* underdense amorphous InGaZnO4 of density 5.24 g/cm³, O atom (bonded to 3 In and 1 Ga; 3.60 Å from the defect) at interstitial H (charge -1; as a hydroxyl; nearest metals Zn at 2.4 Å, In at 2.7 Å, Zn at 2.8 Å, In at 2.9 Å and In at 2.9 Å): HSE06 on r2SCAN geometries (remark: such values missed their lab check; a learned potential made the glass; it may ionize in a larger cell; metals trap two of the electrons, and in HSE06 such forms are almost never as stable as charge +1) NQCC C_Q for ¹⁷O -2.59 MHz